Calculated properties

PBEsol on r²SCAN geometries run on rearranged form of bare monoclinic HfO2(001), then modified (added HCl: 0.9 per nm²), recoil ejection of Cl from the surface, kick along the outward normal to the Cl atom, which has 2 Cl-Hf bonds to the surface and lies 0.86 Å below the highest atom, 1.06 nm² cell at 0 K (remark: not checked against measurements) finished: frozen-atom removal energy (to take neutral Cl far away with every atom frozen) = 5.97 eV